When W diffusing interstitially in monoclinic ZrO₂ (charge state +2) is calculated with RPA+ on HSE06's orbitals (remark: this method missed its lab check), the migration barrier along [1 0 1] is 3.26 eV.

When a vanadium monovacancy in tantalum vanadium oxide (TaVO₅) [P2₁/c] (site 4e at 0.15 0.74 0.56, in the growth that favours it most) is calculated with r2SCAN with HSE06 band edges, the formation energy in the -4 charge state with the Fermi level at the valence band maximum is 16.76 eV and the formation energy in the -5 charge state with the Fermi level at the valence band maximum is 18.79 eV.

When a configurationally random alloy of Pt₀.₆₃₃Ag₀.₃₆₇S [P4₂/mmc] is calculated with r2SCAN, the ΔHf is -0.3 eV atom⁻¹.

When P on N's site next to interstitial Be in wurtzite GaN [P63mc] is calculated with HSE06, the binding energy of the complex (P(N)⁰ + Beᵢ²⁺ -> (P(N)-Beᵢ)²⁺, energy released on pairing) is 0.07 eV.

We ran DD-RSH-CAM on S vacancy in Ag2BeSnS4 [I-4] and found that its (0/2+) thermodynamic transition level above the valence band edge is 0.69 eV and its (0/2+) thermodynamic transition level below the conduction band edge is 1.83 eV.

We ran r2SCAN+rVV10 with HSE06 band edges on Si replacing Al in indium aluminum arsenide (In₇AlAs₈) [F4̄3m] (in the growth that favours it most) and found that its defect formation energy with EF halfway between the VBM and CBM is 0.22 eV.

When Pm replacing In in InSbO₄ [P2₁/c] is calculated with r2SCAN with HSE06 band edges, the number of unpaired electrons outside 4f shells in charge state +1 is 1 and the number of unpaired electrons outside 4f shells in charge state 0 is 0.00.

We ran r2SCAN+rVV10 with HSE06 band edges on an In monovacancy in AgIn₃P₂Se₂ [P4̄m2] (site 1d at 0 0 0.5, in the growth that favours it most) and found that its formation energy in the +1 charge state with the Fermi level at the valence band maximum is 2.32 eV, its formation energy in the 0 charge state with the Fermi level at the valence band maximum is 2.98 eV and its formation energy in the -3 charge state with the Fermi level at the valence band maximum is 5.19 eV.